Task: estimate the HISS + one-dimensional multiphonon theory with HSE06 coupling result for Co_Si in 4H-carborundum (hexagonal Si site, spin moment 4 μB in charge state -1 and 3 μB in charge state -2) (remark: the spin is unsure; other routes probably dominate; such values missed their lab check badly, and real capture can be far faster).
Answer: direct multiphonon-emission cross section for conduction-band electron capture at 300 K, q = -1 1.6e-24 cm²

Task: estimate the HSE06 + one-dimensional multiphonon theory result for B_i in zinc-blende Si0.5Ge0.5 (chemically ordered alloy, total spin moment of 1 μ_B in the 0 charge state and 0 μ_B in the -1 charge state, with the 0 state in a metastable geometry) (remark: one charge is never the lowest (negative U); the carrier changes its orbital on the way; from an extrapolated curve; such values missed their lab check badly, and real capture can be far faster).
Answer: direct multiphonon-emission cross section for conduction-band electron capture at 300 K, q = 0 2.9e-15 cm², direct multiphonon-emission cross section for conduction-band electron capture at 150 K, q = 0 6.4e-16 cm², direct multiphonon-emission cross section for conduction-band electron capture at 450 K, q = 0 4.4e-15 cm², direct multiphonon rate coefficient for electron capture at T = 300 K into the defect with initial charge q = 0 5.8e-08 cm³/s and E_σ for electron capture near 300 K, initial charge state q = 0 0.04 eV

Task: estimate the HISS + one-dimensional multiphonon theory with HSE06 coupling result for a nearest-neighbor Zr_Hf–Va_O pair in monoclinic hafnium(IV) oxide (on O bonded to 3 Hf at 2.08 Å on average, magnetization 0 μB per cell at charge +2 and 1 μB per cell at charge +1) (remark: from an extrapolated curve; other routes probably dominate; such values missed their lab check badly, and real capture can be far faster).
Answer: direct multiphonon-emission cross section for conduction-band electron capture at 300 K, q = +2 6.4e-18 cm²

Q: What does DD-r2SCAN + one-dimensional multiphonon theory with HSE06 coupling give for Va_Ga in GaN (gallium mononitride) (spin magnetic moments of 2 and 1 μB in charge states -1 and -2, respectively) (remark: from an extrapolated curve; other routes probably dominate; such values missed their lab check badly, and real capture can be far faster)?
A: The hole capture cross section by direct multiphonon emission at 300 K for the defect in charge state -2 is 1.7e-22 cm².